Simulation summary

## Mg<sub>3</sub>CTe (#221)
revTPSS results
cell volume per atom: 18.0 Å^3/atom

## Ta<sub>2</sub>NbC<sub>3</sub> (#63)
r²SCAN results
cell volume per atom: 11.2 Å^3/atom

## ordered SrAl<sub>0.5</sub>In<sub>0.5</sub> (#8)
r²SCAN results
cell volume per atom: 39.3 Å^3/atom

## Mg<sub>3</sub>RhAg<sub>2</sub> (#123)
PET-MAD-S 1.6 (machine-learned potential) results
cell volume per atom: 16.7 Å^3/atom

## AsP<sub>3</sub>Te<sub>6</sub> (#8)
r2SCAN+D3(BJ) results
cell volume per atom: 27.0 Å^3/atom

## ordered Sc<sub>0.5</sub>Al<sub>0.25</sub>In<sub>0.25</sub>N (#6)
GGA-PBEsol results
cell volume per atom: 13.5 Å^3/atom

## Mo2IrPt5 (Amm2)
OFR2 results
cell volume per atom: 15.0 Å^3/atom

## Ni<sub>2</sub>Rh<sub>2</sub>Pd (#71)
HSE results
remark: doubtful: the cell isn't fully relaxed
cell volume per atom: 13.5 Å^3/atom

## Ge3Sn5 (I-42m)
SevenNet-l3i5 (machine-learned potential) results
cell volume per atom: 30.7 Å^3/atom

## tetragonal NdRu2Ge2 (I4/mmm)
MACE-MPA-0 (machine-learned potential) results
cell volume per atom: 18.9 Å^3/atom

## LuF<sub>3</sub> (#221)
rSCAN results
cell volume per atom: 19.5 Å^3/atom

## Hf<sub>2</sub>ZrNbN<sub>4</sub> (#166)
r2SCAN+D3(BJ) results
cell volume per atom: 11.4 Å^3/atom